{"formula": "HfVSn2S8", "sg": "P3m1", "case": "spins alternating (0001) planes", "xc": "HSE06+D3(BJ)", "net magnetization [μ_B/atom]": 0.00}